DFT results

formula, space group, case, functional, theoretical electronic band gap [eV]
trigonal BeZn2S2Se (11-20), P3m1, slab thickness = 7.5 Å, PBEsol, 2.6
trigonal ZrTaCN, P3m1, -, PBE, 0.0
CoCu2, -, "(001)-oriented film, approx. thickness 11 Å, Ag instead of the outermost Cu", BLYP, 0.0
monoclinic HfTiMo2C4, C2/m, -, r2SCAN, 0.0